DFT results

At the rev-vdW-DF2//r2SCAN+rVV10 level, the reaction [C4H7O]* + Mo(PhEt)2 → [C4H7O]Mo(PhEt)* + PhEt (Mo(PhEt)2 = bis(ethylbenzene)molybdenum) at a full inhibitor layer of butanal (bound by butanal → C4H7O* + ½ H2; 5.9 per nm²) on clean (110) facet of Mo (in-plane cell area 1.54 nm²) (remark: not checked against measurements; a product has no bond to the surface, and might desorb; the separated products may be too high) shows a reaction energy to the fully separated products, referenced to the separated reactants of 1.99 eV.